compound, case, method, remark, result
(110) face of bare tungsten, "ordered monolayer of the thiol C2H6S (R-SH → RS* + ½ H2, R = ethyl), 3.54 molecules per nm², 1 per cell", rev-vdW-DF2, -, mean number of bonds to the surface 3 per molecule; mean bond length from the molecule's S to the surface's W 2.45 Å
V2GeC MAX phase, r2SCAN structure, r2SCAN + Boltzmann transport with a constant mean free path, not checked against measurements, "transverse orbital magnetoresistance Δρ/ρ (averaged over three axes, with field times mean free path at 100 T nm) 0.75 %; transverse orbital magnetoresistance Δρ/ρ (averaged over three axes, with field times mean free path at 1000 T nm) 33 %; longitudinal orbital magnetoresistance Δρ/ρ (averaged over three axes, with field times mean free path at 100 T nm) 0.21 %; longitudinal orbital magnetoresistance Δρ/ρ (averaged over three axes, with field times mean free path at 1000 T nm) 5.9 %"
gas-phase reaction TaHF4 → TaF3 + HF, -, PBE0-D3(BJ), -, magnitude of the transition state's imaginary frequency 402 cm-1; Ta-H distance in the transition state (breaking bond) 2.024 Å; Ta-F distance in the transition state (breaking bond) 2.193 Å; F-H distance in the transition state (forming bond) 1.047 Å
"H-transfer step from adsorbed CH2NH to the Co(0001) surface, CH2NH* → CHNH* + H*", -, r2SCAN+rVV10//rev-vdW-DF2, not checked against measurements, reaction energy (each species adsorbed separately) -0.37 eV
amorphous 4:1:1 indium-gallium-zinc oxide, "In atom (bonded to 6 O; 2.87 Å from the defect) at interstitial H (charge +1; as a hydroxyl; nearest metals In at 2.7 Å, Ga at 2.7 Å, In at 2.7 Å, In at 2.8 Å and In at 2.9 Å)", LAK on r2SCAN geometries, "such values missed their lab check, which had only other elements; a learned potential made the glass", quadrupole coupling C_Q of ¹¹⁵In 165 MHz
clean (2 × 1) Si(001) surface, "band of the bend of GeH bonded to Ge and two Si (2 modes per cell) at the reacting site after the step PH3(g) → PH2* + H* (at the two atoms of one dimer (bare Ge and bare Ge)), 2.4 nm² cell", rev-vdW-DF2, the product may have lower forms, harmonic wavenumber (intensity-weighted mean) 540 cm-1
amorphous In2O3, "O atom (bonded to 4 In; 2.97 Å from the defect) at an O vacancy holding one H (charge +1; as H on metal; the missing O was bonded to 3 In; nearest metals In at 2.1 Å, In at 2.3 Å, In at 3.1 Å, In at 3.7 Å and In at 3.9 Å)", LAK on r2SCAN geometries, such values missed their lab check; a learned potential made the glass; includes a lasting rearrangement of the glass, quadrupole coupling C_Q of ¹⁷O 2.03 MHz
"Ag(111) / Cu(111) heterojunction, both fcc", "listed from the bottom up, matched at 3:4 surface cells, strained by up to 0.3%, each crystal's close-packed rows turned from the last one's by 30°", r²SCAN, an idealized interface, net Bader charge per area of the lower Ag -0.2 e/nm²; net Bader charge per area of the upper Cu 0.2 e/nm²
amorphous Al2O3 with 7.2 OH/nm², "reaction O-H* + Si3H8 → O-SiH(SiH3)2* + H2, 1.11 nm² cell, gas at 10 Pa", transition-state theory on optB88-vdW//r2SCAN+rVV10, r2SCAN+rVV10 missed its lab check on sticking probabilities; a higher saddle may lie on the way; includes a surface proton's move; one patch of a glass that a learned potential made; other bonds change too; the slab has a lower form, Arrhenius activation energy of the reaction from the adsorbed state (250 °C) 0.94 eV; log10 of the rate constant of the reaction from the adsorbed state in s⁻¹ (250 °C) 2.3
hcp Ru(0001) / 3 atomic planes of N-terminated rock-salt TiN(111) / fcc Rh(111) junction, "listed from the bottom up, matched at 9:7:9 surface cells, strained by up to 1.4%, each crystal's close-packed rows turned from the last one's by 19° then 19°", r2SCAN + Landauer transport, this method missed its lab check on sharp joins of pure metals; an idealized interface; it has moments that may be an artifact, specific resistance 3.07 fΩ m²; mean electron reflection probability (incident from the lower Ru) 83.8 %; mean electron reflection probability (incident from the upper Rh) 87.3 %; Landauer conductance per area 0.2787 ×10¹⁵ S/m²
HfF4(100), "reaction Hf(C2H5)* + F* + Zn(C2H5)2(g) → Hf(C2H5)2* + ZnF(C2H5)(g) at a top Hf atom (originally bonded to 6 F), 1.52 nm² cell", HSE06-D3(BJ)//r2SCAN+rVV10, not checked against measurements, reaction energy of the ligand's uptake 1.50 eV
α-cristobalite SiO2(101) with 4.9 single silanols per nm², "Cl atom (in ClH2OSi; bonded to Si) of the adsorbed product of the step O-SiHCl2* + H2O → O-SiHCl(OH)* + HCl (earlier: SiHCl3 binds at O-H and loses Cl as HCl), coverage 0.61 per nm²", PBEsol ΔSCF on r2SCAN+rVV10 geometries, "its lab check passed, but had no case like this; the product may have lower forms", "core-level Cl 2p3/2 binding energy (from the vacuum level of the adsorbate-free surface, calibrated to one measured line) 205.75 eV"
"(1,5-cyclooctadiene)dimethylplatinum adsorbed on bare Cu(111)", "coverage 1.14 per nm², intact", r2SCAN+rVV10, -, net Bader charge on the adsorbate -0.06 e; work function change on adsorption -1.58 eV
"native oxide of Co metal (wurtzite CoO(0001) model, 5.7 bridging OH groups per nm²)", "reaction [C2H3O2]* + Ru(EtCp)2 → EtCp* + [C2H3O2]Ru(EtCp)* (Ru(EtCp)2 = bis(ethylcyclopentadienyl)ruthenium) at a full inhibitor layer of acetic acid (bound by AcOH + OH* → C2H3O2* + H2O; 5.7 per nm²), less one molecule per cell,, 1.40 nm² cell, gas at 10 Pa", transition-state theory on r2SCAN+rVV10, "not checked against measurements; from a constrained structure, not a true saddle; with estimated vibrations", log10 of the prefactor of the reaction from the adsorbed state in s⁻¹ (250 °C) 12.7; log10 of the rate constant of the reaction from the adsorbed state in s⁻¹ (250 °C) -30.2
amorphous 1:2:1 indium-gallium-zinc oxide, "Zn atom (bonded to 4 O at 1.85 to 2.05 Å), defect-free, quenched sample 4", HSE06 on r2SCAN geometries, "such values missed their lab check; a learned potential made the glass; the sign means little, as η is near 1", quadrupole coupling C_Q of ⁶⁷Zn -23.3 MHz
ceria (cerium dioxide), H_i, r²SCAN, -, "distance from the H atom to its nearest neighbour, O (charge +1) 0.96 Å; distance from the H atom to its nearest neighbour, O (charge 0) 0.98 Å"